Computed values

| Crystal | System | Theory | Remark | Result |
|---|---|---|---|---|
| clean La2O3(0001) (hexagonal polymorph) | etch step Br2(g) → Br and Br, at the surface (Br2 breaking its Br-Br bond), in-plane cell area of 1.20 nm² | r²SCAN+rVV10 | not checked against measurements; a lower path may exist; no saddle was found | activation barrier (from the adsorbed state) 0.11 eV |
| β-Ga2O3(010), hydroxylated, terminal OH 5.8 nm⁻², bridging OH 5.8 nm⁻² | reaction O-H* + Ga(acac)3 → O-Ga(acac)2* + Hacac (first ligand exchange), surface supercell of 1.37 nm² | rev-vdW-DF2//r²SCAN+rVV10 | r2SCAN+rVV10 missed its lab check on barriers | activation barrier (from the adsorbed state) 0.90 eV; transition-state energy (relative to the separated reactants) -0.28 eV; reverse barrier (from the adsorbed state) 0.83 eV |
| a-Si:H (10% H, H12Si108 cell) | reaction Si-H + HBr → Si-Br + H2 of one molecule with one Si-H bond, one 1.5 Å Si–H bond chosen for a low-energy product, attacked Si bonded to 1 H and 3 Si, leaving H bonded to 1 Si | rev-vdW-DF2 on r²SCAN+rVV10 geometries | barely checked against measurements; a learned potential made the glass; probably about 0.2 eV too low, to judge by coupled cluster on molecules | activation barrier (from the molecule's lowest state beside the bond) 0.53 eV |
| β-Si3N4(0001) with 6.0 NH2 and 6.0 NH per nm² | etch step (*N)SiF3 + HF(g) + HF(g) → *NH + HF(g) + SiF4(g) (HF breaking the last Si-N back bond, with a second HF as the proton's relay; once the site has reacted with 2 HF; the site also has a dative bond), 1.50 nm² cell | r²SCAN+rVV10 | this method missed its lab check on barriers; a higher saddle may lie on the way; a lower path may exist; other bonds change too; the reference surface relaxed to a lower form; the saddle covers only a later part of the step | activation barrier (from the adsorbed state) 2.07 eV |
| Ge(111) surface with each topmost Ge atom bonded to one H atom | etch step (*Ge)SiH2Cl + H2O(g) → *GeH + SiH2Cl(OH)(g) (H2O breaking the last Si-Ge back bond), in-plane cell area of 1.25 nm² | rev-vdW-DF2//r²SCAN+rVV10 | r2SCAN+rVV10 missed its lab check on barriers | activation barrier (from the adsorbed state) 1.05 eV; transition-state energy (relative to the separated reactants) 0.88 eV; reverse barrier (from the adsorbed products) 1.53 eV; overall barrier (largest rise from any state to a later one, desorption included) 1.05 eV |
| non-crystalline TiSi2O6 | reaction Si-O + NH3 → Si-NH2 + H-O of one molecule with one Si-O bond, at one 1.64 Å bond chosen for a low-energy saddle point, where the Si under attack has 4 O neighbours and the leaving O has 1 Si and 1 Ti, its other bond lying at 140° to this one | r²SCAN+rVV10 | barely checked against measurements; a learned potential made the glass; other bonds change too; probably about 0.2 eV too low, to judge by coupled cluster on molecules; the search is unsure in glasses with a metal; includes the molecule's move from another atom, where it may react more easily | activation barrier (from the molecule's lowest state beside the bond) 1.03 eV |
| InN(0001)-(2×2)-In_ad, clean surface | reaction HCl(g) → Cl* + H* (dissociative adsorption; Cl goes to the In adatom and H to the In rest atom) at an adatom and the nearest rest atom (bare In and bare In), surface supercell of 1.30 nm² | r²SCAN+rVV10 | this method missed its lab check on barriers; a barrierless path may exist; the path was followed in a higher electronic state; the surface has already gained unpaired spins | activation barrier (from the adsorbed state) 0.07 eV |
| bare monoclinic ZrO2(-111) | etch step *ZrCl + *O + HCl(g) → *ZrCl-Cl + *O-H, where Cl is shared with Zr (HCl splitting its H-Cl bond; once the site has reacted with 1 HCl), 1.33 nm² cell | HSE06-D3(BJ)//r²SCAN+rVV10 | not checked against measurements; a barrierless path may exist; a higher saddle may lie on the way; no saddle was found | activation barrier (from the start of the path) 0.37 eV |
| GaAs(110) surface with every top-layer Ga capped by one OH and every top-layer As capped by one H | reaction O-H* + ZnEt2 → O-ZnEt* + C2H6 (first ligand exchange), surface supercell of 1.35 nm² | rev-vdW-DF2//r²SCAN+rVV10 | r2SCAN+rVV10 missed its lab check on barriers | activation barrier (from the adsorbed state) 0.79 eV; transition-state energy (relative to the separated reactants) 0.14 eV; reverse barrier (from the adsorbed products) 1.61 eV; overall barrier (largest rise from any state to a later one, desorption included) 0.79 eV |
| hydroxylated (101) surface of α-cristobalite SiO2, 4.9 OH nm⁻², all single silanols | reaction O-H* + Fe(acac)3 → O-Fe(acac)2* + Hacac (first ligand exchange), surface supercell of 1.63 nm² | RPBE//r²SCAN+rVV10 | r2SCAN+rVV10 missed its lab check on barriers; a higher saddle may lie on the way; no saddle was found | activation barrier (from the adsorbed state) -0.14 eV; overall barrier (largest rise from any state to a later one, desorption included) 0.74 eV |
| InAs (110) surface, otherwise clean | reaction Cl* + H* → HCl(g) (recombinative desorption) at two bonded surface atoms (In-Cl and As-H), surface supercell of 1.57 nm² | r²SCAN+rVV10 | this method missed its lab check on barriers | activation barrier 1.21 eV; reverse barrier (from the adsorbed products) 0.33 eV |
| otherwise H-passivated Ge(001)-2×1 surface | reaction Ge2H6(g) → GeH3* + GeH3* (dissociative adsorption; GeH3 goes to the Ge atom and GeH3 to the P atom) at the two atoms of one dimer (bare Ge and bare P), surface supercell of 2.56 nm² | RPBE//r²SCAN+rVV10 | r2SCAN+rVV10 missed its lab check on barriers | activation barrier (from the adsorbed state) 0.75 eV; transition-state energy (relative to the separated reactants) 1.00 eV; reverse barrier 0.93 eV; overall barrier (largest rise from any state to a later one) 1.00 eV |
| (110) ZnF2 | ligand transfer F* + SiHCl(CH3)2 → H* + SiFCl(CH3)2, which hands H to a top Zn atom (originally bonded to 5 F), cell area 1.65 nm² | r²SCAN+rVV10 | this method missed its lab check on barriers; a lower path may exist; the barrier may be largely the molecule's release from another site | activation barrier (from the adsorbed state) 1.29 eV; transition-state energy (relative to the separated reactants) 0.13 eV; reverse barrier (from the adsorbed products) 1.33 eV |
| bare Ir(111) | reaction O2 → O* + O* (dissociative adsorption), 1.02 nm² cell | r²SCAN+rVV10 | this method missed its lab check on barriers | activation barrier (from the adsorbed state) 0.14 eV; transition-state energy (relative to the separated reactants) -1.22 eV; reverse barrier 1.34 eV |
| otherwise H-covered Si(001)-2×1 | reaction Br* + H* → HBr(g) (recombinative desorption) at facing atoms of two dimer rows (Si-Br and Si-H), 2.36 nm² cell | HSE06-D3(BJ)//r²SCAN+rVV10 | r2SCAN+rVV10 missed its lab check on barriers; no saddle was found | activation barrier 3.30 eV |
| (10-10) LaCl3 | ligand transfer Cl* + Hacac → acac* + HCl, which hands acac to a top La atom (originally bonded to 8 Cl), cell area 1.96 nm² | r²SCAN+rVV10 | this method missed its lab check on barriers; a lower path may exist | activation barrier (from the adsorbed state) 0.87 eV; transition-state energy (relative to the separated reactants) -0.45 eV; reverse barrier (from the adsorbed products) 0.05 eV; overall barrier (largest rise from any state to a later one, desorption included) 1.09 eV |
| α-Al2O3 (0001), clean surface | etch step NF3(g) → F (on 1 Al) + NF2 (on 1 O), with the surface's O-Al and O-Al formed (NF3 breaking its N-F bond), cell area 1.37 nm² | r²SCAN+rVV10 | not checked against measurements; a lower path may exist | activation barrier (from the adsorbed state) 0.35 eV; transition-state energy (relative to the separated reactants) -0.25 eV; reverse barrier 1.75 eV; overall barrier (largest rise from any state to a later one) 0.35 eV |
| GaN(10-10), clean except for one Mg in the nearest like top site not bonded to the site | reaction NH3(g) + CH3* → NH2* + CH4(g) (exchange with a surface group; the molecule's H atom bonds to the surface group's C atom, and the rest of the molecule stays on the surface) at a surface Ga atom, H adsorbed on a neighbouring N atom, 1.32 nm² slab cell | RPBE//r²SCAN+rVV10 | not checked against measurements | activation barrier (from the adsorbed state) 1.56 eV; transition-state energy (relative to the separated reactants) 0.62 eV; reverse barrier (from the adsorbed products) 1.11 eV |
| hydroxylated wurtzite ZnO(0001), with 5.6 bridging OH per nm² | reaction O-H* + O-ZnCl* → (O)2Zn* + HCl (later ligand exchange; following O-H* + ZnCl2 → O-ZnCl* + HCl; the grafted Zn is bonded to one O and one OH of the surface), 1.08 nm² cell | RPBE//r²SCAN+rVV10 | r2SCAN+rVV10 missed its lab check on barriers; the polar slab has an unscreened field; the saddle may be that of another motion | activation barrier 2.25 eV; reverse barrier (from the adsorbed products) 0.06 eV; overall barrier (largest rise from any state to a later one, desorption included) 2.25 eV |
| rutile TiO2 (110) with no adsorbates | reaction AlMe3 → AlMe2* + Me* (dissociative adsorption), surface supercell of 1.15 nm² | r²SCAN+rVV10 | this method missed its lab check on barriers; a barrierless path may exist; sensitive to the slab's thickness | activation barrier (from the adsorbed state) 0.08 eV; transition-state energy (relative to the separated reactants) -1.49 eV |
| amorphous SiO_x network with stoichiometry x = 1.75 (represented by Si40O70) | reaction Si-Si + HCl → Si-Cl + H-Si of one molecule with one Si-Si bond, for the bond with the lowest-lying transition state identified | rev-vdW-DF2 on r²SCAN+rVV10 geometries | barely checked against measurements; the glass is a bond-switching model; probably about 0.2 eV too low, to judge by coupled cluster on molecules | activation barrier (from the molecule's lowest state beside the bond) 1.50 eV |
| Ru(10-10) with 6.5 Cl per nm² on its terrace | etch step *RuCl3 + *Cl → RuCl4(g) (the Ru is an adatom, and takes Cl from the terrace), 0.92 nm² cell | RPBE//r²SCAN+rVV10 | not checked against measurements; its electronic state is in doubt; r2SCAN+rVV10's magnetism here may be an artefact | activation barrier 0.48 eV; reverse barrier (from the adsorbed products) 0.17 eV |
| unpassivated, adsorbate-free Ge(001) surface, 2×1 | reaction Si3H8(g) → SiH(SiH3)2* + H* (dissociative adsorption; SiH(SiH3)2 goes to the Sn atom and H to the Ge atom) at neighbouring atoms of two dimers in one row (bare Ge and bare Sn), surface supercell of 2.56 nm² | RPBE//r²SCAN+rVV10 | r2SCAN+rVV10 missed its lab check on barriers; a state with two lone dangling bonds may have a lower, spin-polarized form | activation barrier (from the adsorbed state) 0.38 eV; transition-state energy (relative to the separated reactants) 0.89 eV; reverse barrier 1.09 eV; overall barrier (largest rise from any state to a later one) 0.89 eV |
| pristine Ta(110) surface | reaction NMe2* + H* → HNMe2 (ligand's removal by adsorbed hydrogen; following HNMe2 → NMe2* + H*), surface supercell of 1.23 nm² | rev-vdW-DF2//r²SCAN+rVV10 | not checked against measurements | activation barrier 1.76 eV; reverse barrier (from the adsorbed products) 0.69 eV; overall barrier (largest rise from any state to a later one, desorption included) 2.30 eV |